| Formula | Symmetry | System | measured | Functional | Remark | Result |
|---|---|---|---|---|---|---|
| Sn₅Si₇ | No. 1 | neutral Cu interstitial (Cuᵢ), 24-site supercell, μ_Sn at the Sn-rich limit | - | PET-MAD-S 1.6 (machine-learned potential) | - | formation energy E_f 1.21 eV |
| CoNi | No. 166 | neutral Co-site vacancy (V_Co), 32-atom simulation cell | - | r2SCAN | - | DOS within ~0.4 eV of EF 1.017 states/eV per atom; spin polarization near EF -75.20 %; total spin moment ms of the cell 39.08 μB; largest local magnetic moment (spin contribution) 1.956 μB |
| L12 MnZn₃ | - | (111) face, 6.6 Å thick film | - | PBE | not the ground state; doubtful | spin polarization near EF -29.86 % |
| TiMo₃N₂ | No. 44 | (010) face, 8.4 Å thick film | - | r2SCAN | - | calculated Eg 0.00 eV |
| Co₂Ni₂Cu | No. 71 | - | - | MACE-MPA-0 (machine-learned potential) | - | volume per atom 11.1 Å^3/atom |
| Pd₂TeSe₃ | No. 4 | (100) face, 6.1 Å thick film | - | r2SCAN | - | conduction band minimum below the vacuum level 4.38 eV |
| Hf3S4Se2 | C2/m | sheet, 2 layers | - | PBE+D3(BJ) | - | cleavage energy 0.42 J m-2 |
| Pb₂SSe | No. 166 | (112̄0) face, 6.4 Å thick film | - | revPBE | - | workfunction 4.17 eV |
| Cu4Mn2SiGeS8 | Pm | - | - | r2SCAN | - | mean nearest-neighbour (NN) distance of germanium for a coordination number of 4 2.241 Å; mean nearest-neighbour (NN) distance of silicon for a coordination number of 4 2.146 Å |
| WMoS₂Se₂ | No. 8 | sheet, 1L | - | LDA | doubtful: it includes the strain energy of another functional's geometry | E_form -0.82 eV atom⁻¹ |
| zinc-blende GaSb | F-43m | Ge substituting for Ga, 25% Ge | - | r2SCAN | - | calculated energy gap between occupied and unoccupied states 0.000 eV |
| CdHg₃S₄ | No. 215 | - | - | PBEsol0 | - | calculated Eg 1.27 eV |
| Pt2GeSi | Pmc21 | - | - | PET-MAD-S 1.6 (machine-learned potential) | - | volume per atom 15.8 Å^3/atom |
| AlB2-type YB₂ | No. 191 | - | a = 3.29, c = 3.835 Å (AlB2 type), density = 5.07 g/cm³ (AlB2 type, calculated from lattice constants, X-ray density) | r2SCAN | - | lattice parameter a 3.299 Å; cell parameter along the c axis 3.866 Å; mass density 5.038 g/cc; average nearest-neighbor distance 2.174 Å; mean nearest-neighbour (NN) distance of yttrium for a coordination number of 12 2.714 Å |
| beta-Co | - | (110) face, 4.9 Å thick film | Co (Fm-3m): mean surface energy = 2.282 J/m² (high temperature, near melting point) | LDA | doubtful: it includes the strain energy of another functional's geometry | surface formation energy 3.97 J m-2 |
| W₂TiVO₈ | No. 65 | - | - | PBE | doubtful | lattice parameter a 6.676 Å; b-axis length 6.866 Å; cell parameter along the c axis 5.704 Å; mass density 7.551 g/cc; average nearest-neighbor distance 1.967 Å; minimum interatomic distance 1.909 Å |